Crystal  Symmetry  System  Method  Remark  Result
tetragonal YSi2  -  r2SCAN structure  HSE06  -  ballistic conductance per area (across the (001) plane) 0.644 ×10¹⁵ S/m²; ballistic conductance per area (across the (100) plane) 0.530 ×10¹⁵ S/m²; ballistic conductance per area (across the (110) plane) 0.561 ×10¹⁵ S/m²; ballistic conductance per area (across the (101) plane) 0.546 ×10¹⁵ S/m²; ballistic conductance per area (across the (111) plane) 0.569 ×10¹⁵ S/m²
Sc2Pt3Si2  Pbam  r2SCAN structure, axes c < a < b  PBEsol  -  ballistic conductance per area (across the (111) plane) 0.164 ×10¹⁵ S/m²
CsCl-type ScCu  -  -  RPBE  not checked against measurements  ballistic conductance per area (across the (001) plane) 0.682 ×10¹⁵ S/m²; ballistic conductance per area (across the (110) plane) 0.754 ×10¹⁵ S/m²; ballistic conductance per area (across the (111) plane) 0.777 ×10¹⁵ S/m²; ballistic conductance per area (mean over all planes) 0.751 ×10¹⁵ S/m²
TaCoSi  No. 62  r2SCAN structure, axes b < a < c  LAK  -  ballistic conductance per area (across the (111) plane) 0.155 ×10¹⁵ S/m²
CaIrIn4  No. 51  r2SCAN structure, axes b < c < a  r2SCAN + SOC  -  ballistic conductance per area (across the (111) plane) 0.275 ×10¹⁵ S/m²
TaNi2TeSe  No. 62  r2SCAN structure, axes b < a < c  r2SCAN  without dispersion, so weakly bound layers or chains may lie too far apart  ballistic conductance per area (across the (111) plane) 0.410 ×10¹⁵ S/m²
LuIrGe  No. 62  r2SCAN structure, axes b < a < c  r2SCAN + SOC  -  ballistic conductance per area (across the (111) plane) 0.211 ×10¹⁵ S/m²
Zr2Si  No. 140  -  RPBE  not checked against measurements  ballistic conductance per area (across the (001) plane) 0.551 ×10¹⁵ S/m²; ballistic conductance per area (across the (100) plane) 0.309 ×10¹⁵ S/m²; ballistic conductance per area (across the (110) plane) 0.302 ×10¹⁵ S/m²; ballistic conductance per area (across the (101) plane) 0.484 ×10¹⁵ S/m²; ballistic conductance per area (across the (111) plane) 0.444 ×10¹⁵ S/m²; ballistic conductance per area (mean over all planes) 0.408 ×10¹⁵ S/m²
Lu2AlSi2  No. 71  r2SCAN structure, axes a < b < c  HSE06  -  ballistic conductance per area (across the (001) plane) 0.332 ×10¹⁵ S/m²; ballistic conductance per area (across the (100) plane) 0.431 ×10¹⁵ S/m²; ballistic conductance per area (across the (010) plane) 0.629 ×10¹⁵ S/m²; ballistic conductance per area (across the (110) plane) 0.509 ×10¹⁵ S/m²; ballistic conductance per area (across the (101) plane) 0.423 ×10¹⁵ S/m²; ballistic conductance per area (across the (011) plane) 0.566 ×10¹⁵ S/m²
LuB2C  No. 55  r2SCAN structure, axes c < a < b  r2SCAN  -  ballistic conductance per area (across the (001) plane) 0.526 ×10¹⁵ S/m²; ballistic conductance per area (across the (100) plane) 0.375 ×10¹⁵ S/m²; ballistic conductance per area (across the (010) plane) 0.308 ×10¹⁵ S/m²; ballistic conductance per area (across the (110) plane) 0.375 ×10¹⁵ S/m²; ballistic conductance per area (across the (101) plane) 0.491 ×10¹⁵ S/m²; ballistic conductance per area (across the (011) plane) 0.483 ×10¹⁵ S/m²
Cu2ZrIn  No. 225  r2SCAN structure  HSE06  -  ballistic conductance per area (across the (001) plane) 0.526 ×10¹⁵ S/m²; ballistic conductance per area (across the (110) plane) 0.561 ×10¹⁵ S/m²; ballistic conductance per area (across the (111) plane) 0.595 ×10¹⁵ S/m²
CsCl-type MgTl  -  r2SCAN structure  r2SCAN + SOC  -  ballistic conductance per area (across the (001) plane) 0.675 ×10¹⁵ S/m²; ballistic conductance per area (across the (110) plane) 0.756 ×10¹⁵ S/m²; ballistic conductance per area (across the (111) plane) 0.800 ×10¹⁵ S/m²